Computed values

compound; space group; system; method; conduction band minimum below the vacuum level [eV]
Ba2Nb6O21Te2; C2/m, No. 12; (20-1) face, a half layer of O termination above 3 O, from the bulk band edges; r²SCAN; 4.50